DFT results

DFT-PBEsol predicts that the band of the O-H stretch of OH bonded to Si (the lower in wavenumber of 2 such; 2 modes per cell) at the reacting site after the step O-HfCl3* + Me2NNH2 → O-HfCl2(NHNMe2)* + HCl (earlier: HfCl4 binds at O-H and loses Cl as HCl) on hydroxylated α-cristobalite SiO2(101) (single silanols, 4.9 OH/nm²) (1.6 nm² supercell) (remark: the product may have lower forms) has a mean bond length ⟨r⟩ of the stretching bonds of 0.975 Å.